At the r2SCAN+rVV10 level, the reaction SiH4(g) + H* → SiH3* + H2(g) (exchange with a surface group; the molecule's Si atom gives one of its own H atoms to the leaving group, and takes the surface's) at a surface Ge atom on H/Ge(111) (surface supercell of 1.25 nm²) shows a length of the new Si-Ge bond in the product of 2.38 Å and a length of the new Si-H bond in the product of 1.49 Å.
At the r2SCAN+rVV10 level, the reaction SiH2Cl2(g) → SiH2Cl* + Cl* (dissociative adsorption) at two bonded surface atoms (bare Ge and bare Ge) on otherwise H-passivated Si(110) surface (surface supercell of 1.25 nm²) shows a length of the new Si-Ge bond in the product of 2.39 Å and a length of the new Cl-Ge bond in the product of 2.21 Å.
At the r2SCAN+rVV10 level, the reaction SiH3CH3(g) → SiH2CH3* + H* (dissociative adsorption; SiH2CH3 goes to the Ge atom and H to the Si atom) at the two atoms of one dimer (bare Si and bare Ge) on clean, fully strained Si0.75Ge0.25(001)-2×1, lattice-matched in plane to Si (strain −1.0%) (surface supercell of 2.36 nm²) (remark: one random arrangement of the alloy) shows a length of the new Si-Ge bond in the product of 2.38 Å and a length of the new H-Si bond in the product of 1.49 Å.